First-principles data

- BaSrPd2P2 (P-3m1), (10-12) surface, ending in P over Pd: r²SCAN mean of the two principal surface stresses (tension positive) 0.4 N/m
- clinopyroxene ZnSiO3 (C2/c, no. 15), native Zn interstitial: HSE (remark: further charges may be stable) trap level Et − Ev (2+/0) 4.60 eV, trap depth Ec − Et (2+/0) 0.94 eV